crystal	space group	case	method	remark	result
SrIr2Si2	No. 139	+1.5% uniaxial deformation along [100]	r²SCAN	-	volume per atom 18.0 A^3/atom
ordered Ta0.6Nb0.4C	No. 71	-	PBEsol	without LO-TO splitting	maximum zone-center phonon frequency (no LO-TO splitting) 670 cm⁻¹
YScGaN3	No. 44	at 5 GPa	PBEsol	-	hole effective mass (harmonic mean over directions) 0.449 m_0
PtTeSe	No. 164	-	HSE06+D3(BJ)	-	formation energy from the elements -0.45 eV/atom